First-principles data

| compound | space group | system | method | remark | result |
|---|---|---|---|---|---|
| Cd3HgTl4Cl4 | I-42m | under biaxial strain of +1.2% in the (001) plane | HSE06 | - | calculated E_gap 0.0 eV |
| Ti3ZnGa3Ge2 | P-62m | - | PBEsol | - | wavenumber of the lowest-lying optical phonon at the Brillouin zone centre (negative if imaginary) 78.82 cm⁻¹ |
| TiIrZnAl | F-43m | - | PET-OMat-S (machine-learned potential) | without LO-TO splitting | highest optical phonon frequency at Γ 283 cm⁻¹ |
| Cu2Ga2TeS3 | C2 | - | PBEsol | - | CBM effective mass 0.10 m0 |